First-principles data

Crystal	System	Method	Remark	¹⁷O quadrupolar coupling constant C_Q [MHz]
a-InGaZnO4 (low density, 5.24 g/cc)	O atom (bonded to 1 In, 1 Ga and 2 Zn at 1.92 to 2.25 Å), defect-free quenched configuration #2	HSE06 on r²SCAN geometries	such values missed their lab check; a learned potential made the glass	1.74